First-principles data

crystal & space group & functional & remark & mixing enthalpy with respect to Fm$\bar{3}$m LaP and Fm$\bar{3}$m ScP [meV/atom] \\
\hline
lanthanum scandium phosphide (La$_3$ScP$_4$) & Pm$\bar{3}$m, cubic & WC & doubtful: it includes the strain energy of another functional's geometry & 126.8 \\